MgIrLi2 (space group I4/mmm, No. 139) by PET-MAD-S 1.6 (machine-learned potential) (remark: without LO-TO splitting) => highest Γ-point phonon frequency 467 cm^-1